When the gas-phase ligand exchange Mo(CH2CHCH2)Cp(CO)2 + AlI3 → MoCpI(CO)2 + Al(CH2CHCH2)I2 is calculated with ωB97X-D3(BJ), the r_Mo–I (new bond in product 1) is 2.61 Å, the Mo–I Mayer bond order in the first product (new bond) is 1.13, the q_Hirshfeld(Mo) in product 1 is 0.35 e, the Al-C distance (new bond, second product) is 1.95 Å, the Mayer bond order between the newly bonded Al and C atoms in the second product is 1.57 and the Hirshfeld atomic charge of Al in the second reaction product is 0.38 e.